First-principles data

Calculations on a neutral Zr vacancy (VZr) (site 1 of 2) in O8 Si1 Zr3 in Cmmm (24-atom simulation cell, with respect to the elemental phases) with SevenNet-0 (machine-learned potential) yield a defect formation energy of 13.7 eV.

With DFT (PBE), we obtain for a neutral P self-interstitial (P_i) in In1 P1 Pd5 in P4/mmm (28-atom simulation cell, with respect to the elemental phases) a defect formation energy of 2.1 eV.

Calculations on a neutral Ge vacancy (site 2 of 3) in Ge7Si in R3 (32-atom cell, Ge-rich) with PET-MAD-S 1.6 (machine-learned potential) yield a defect formation energy of 1.4 eV.

With r2SCAN meta-GGA, we obtain for a neutral Zr-on-Ni antisite (ZrNi) in CuAl2-type Zr2Ni (Ni-rich limit, 24-atom supercell) (remark: doubtful: it includes the strain energy of another functional's geometry) a defect formation energy of 2.6 eV.

Calculations on neutral H at an interstitial site (H_i) in graphite (C) in P63/mmc (36-atom simulation cell, with respect to the elemental phases) with optB88-vdW (remark: doubtful: it includes the strain energy of another functional's geometry) yield a defect formation energy of 1.5 eV.

Calculations on a neutral W vacancy (VW) (next to 6 Se) in ordered W0.75Mo0.25SeTe in P3m1 (36-atom simulation cell, with respect to the elemental phases) with DFT (PBEsol) (remark: doubtful: it includes the strain energy of another functional's geometry) yield a defect formation energy of 4.7 eV.

Calculations on a neutral Se-on-Mo antisite (SeMo) (site 2 of 2) in ordered W0.25Mo0.75Se2 in P-6m2 (36-atom simulation cell, with respect to the elemental phases) with DFT (PBE) (remark: doubtful: it includes the strain energy of another functional's geometry) yield a defect formation energy of 5.2 eV.

Calculations on a neutral Se vacancy (site 3 of 5) in Hf3SSe5 in P3m1 (63-atom cell, from the pure elements) with r²SCAN+rVV10 (remark: doubtful: it includes the strain energy of another functional's geometry) yield a defect formation energy of 3.9 eV.

Calculations on a neutral Ga-on-Al antisite in Ga3AlO6 in R3 (40-atom cell, from the pure elements) with PET-MAD-S 1.6 (machine-learned potential) yield a defect formation energy of 3.1 eV.

Calculations on a neutral Pt-on-Ti antisite (PtTi) in Pt1 Si1 Ti1 in I-4m2 (-0.8% biaxial epitaxial strain on (001) (ordered-phase indexing), 24-atom simulation cell, elemental phases as reference) with PET-OMat-S (machine-learned potential) yield a defect formation energy of 3.3 eV.

With PBE+D3(BJ), we obtain for a neutral In vacancy (VIn) (site 2 of 3) in ordered In0.75Ga0.25P in P1 (32-atom simulation cell, with respect to the elemental phases) (remark: doubtful: it includes the strain energy of another functional's geometry) a defect formation energy of 4.0 eV.

With r2SCAN meta-GGA, we obtain for a neutral Ga-on-Te antisite (GaTe) in ordered In0.5Ga0.5Te in R-3m (28-atom simulation cell, with respect to the elemental phases) a defect formation energy of 0.8 eV.

Calculations on a neutral N-on-Al antisite (NAl) (site 3 of 3) in Al3 Ga2 In1 N6 in Pm (24-atom simulation cell, with respect to the elemental phases) with r²SCAN+D3(BJ)-ATM yield a defect formation energy of 9.2 eV.

Calculations on a neutral Ir vacancy (VIr) in Al1 Cu1 Ir1 in Pmmm (24-atom simulation cell, with respect to the elemental phases) with DFT (PBEsol) yield a defect formation energy of 2.3 eV.

Calculations on a neutral O vacancy (VO) (site 2 of 2) in K1 O8 Rb2 Ta1 in I-42m (24-atom simulation cell, with respect to the elemental phases) with MACE-MPA-0+D3(BJ) (machine-learned potential) yield a defect formation energy of 0.2 eV.

With r²SCAN+rVV10, we obtain for a neutral Hf vacancy (VHf) (site 1 of 2) in ordered Hf0.6Zr0.4N in R-3m (40-atom simulation cell, with respect to the elemental phases) (remark: doubtful: it includes the strain energy of another functional's geometry) a defect formation energy of 2.8 eV.